formula & space group & case & method & remark & isotropic HFCC for lanthanum-139 [MHz] & anisotropic HF constant b of ¹³⁹La (defined by A∥ = a + 2b) [MHz] \\
\hline
hexagonal La2O3 & P-3m1 & vacancy of O next to a vacancy of O, charge +1, spin 1/2, on the O site with 6 La at a mean 2.73 Å and the O site with 4 La at a mean 2.39 Å, about Cs symmetry, nucleus: La with 6 O at 2.33 to 2.74 Å, 6.94 Å from the atom with the most spin & DD-PBE0 on HSE06 geometries & hardly checked against measurements for such a metal; the orbital term is left out, and may be large; the isotropic part lacks core polarization & 76.3 & 14.3 \\
baddeleyite-type HfO₂ & - & substitutional fluorine impurity at the oxygen site neighboring a substitutional lanthanum impurity at the hafnium site (F(O)–La(Hf)), charge +1, spin 1/2, on the O site with 3 Hf at a mean 2.08 Å, about C1 symmetry, nucleus: La with 6 O at 2.28 to 2.43 Å and 1 F at 2.32 Å, part of the defect, 2.35 Å from the atom with the most spin & PBEsol on HSE06 geometries & the isotropic part lacks core polarization & 90.1 & 47.3 \\
ordered Hf₀.₅Zr₀.₅O₂ & Pc, monoclinic & substitutional lanthanum impurity at the zirconium site neighboring a substitutional tungsten impurity at the hafnium site (La(Zr)–W(Hf)), polar orthorhombic phase, Hf and Zr in alternate (001) planes, charge -1, spin 1, about C1 symmetry, nucleus: La with 8 O at 2.24 to 2.90 Å, part of the defect, 3.76 Å from the atom with the most spin & r2SCAN on HSE06 geometries & hardly checked against measurements for such a metal; the isotropic part lacks core polarization & -0.12 & -0.58 \\
α-Al2O3 & R-3c & C on Al's site next to La on Al's site, charge 0, spin 1/2, about C1 symmetry, nucleus: La with 10 O at 2.11 to 2.97 Å, part of the defect, 3.17 Å from the atom with the most spin & r2SCAN on HSE06 geometries & the isotropic part lacks core polarization & 2.87 & 1.50 \\